Simulation summary

We ran HSE06 on orthorhombic WO3 in No. 57 and found that its longest center-to-vertex distance in the O coordination polyhedron is 1.886 Å. We ran r2SCAN on Sr2ZnO2Br2 in C2/m (-1% biaxial strain in the (100) plane) and found that its longest center-to-vertex distance in the O coordination polyhedron is 1.794 Å and its ε_⊥ (normal to the (100) plane) is 0.727 %. We ran PBEsol on TiO2 in Pna21 (-2% uniaxial strain along [010]) and found that its longest center-to-vertex distance in the O coordination polyhedron is 1.803 Å and its mean transverse strain ε_trans is 0.871 %. We ran HSE06 on orthorhombic Ca4Bi6O13 in No. 38 and found that its longest center-to-vertex distance in the O coordination polyhedron is 2.453 Å. When tetragonal Sr4Sb2O in No. 107 (-1% [001] uniaxial strain) is calculated with PBEsol (remark: doubtful), the longest center-to-vertex distance in the O coordination polyhedron is 2.732 Å. When triclinic CuAgAl2C2O2Cl8 in No. 1 (+1.5% [010] uniaxial strain) is calculated with r²SCAN+D3(BJ), the longest center-to-vertex distance in the O coordination polyhedron is 1.131 Å and the mean transverse strain ε_trans is -0.369 %. We ran r2SCAN on moganite (SiO2) (under biaxial strain of -1.5% in the (100) plane) and found that its longest center-to-vertex distance in the O coordination polyhedron is 1.621 Å and its ε_⊥ (normal to the (100) plane) is 0.226 %. We ran r2SCAN on C-type Lu2Si2O7 (at 4 GPa) and found that its longest center-to-vertex distance in the O coordination polyhedron is 1.625 Å and its volume strain ε_V is -2.445 %. When wolframite-type InNbO4 (at 2 GPa) is calculated with HSE06, the longest center-to-vertex distance in the O coordination polyhedron is 2.140 Å and the volume strain ε_V is -1.018 %. We ran PBEsol on Gd2Si2O7 in C2/m (at 5 GPa) and found that its longest center-to-vertex distance in the O coordination polyhedron is 1.641 Å and its volume strain ε_V is -3.654 %. When orthorhombic Sr2Ta2O7 in No. 63 (at 5 GPa) is calculated with r2SCAN, the longest center-to-vertex distance in the O coordination polyhedron is 2.132 Å and the volume strain ε_V is -3.553 %. We ran r2SCAN on Bi2GeO5 in Cmc21 (+1% biaxial strain in the (001) plane) and found that its longest center-to-vertex distance in the O coordination polyhedron is 2.808 Å and its ε_⊥ (normal to the (001) plane) is -0.381 %.